First-principles data

Q: What does r²SCAN+rVV10 give for the band of the scissor of NH2 bonded to Si (the higher in wavenumber of 2 such; one mode per cell) at the reacting site after the step Ru(chd)(CO)3 → Ru(chd)(CO)2* + CO (chd = 1,3-cyclohexadiene) on β-Si3N4(0001) covered with NH2 (6.0 nm⁻²) and NH (6.0 nm⁻²) (lateral cell size 1.5 nm²) (remark: such values missed their lab check in r2SCAN+rVV10; the product may have lower forms)?
A: The harmonic wavenumber is 1567 cm-1 and the harmonic wavenumber with D in place of H is 1165 cm-1.

Q: What does r²SCAN+rVV10//rev-vdW-DF2 give for cleavage of the AlH–dmap bond of adsorbed AlH(dmap) on the Al-terminated (100) surface of NiAl (dmap: 1-dimethylamino-2-propoxide) (remark: this method puts whole depositions too far uphill)?
A: The reaction energy (each species adsorbed separately) is 0.02 eV.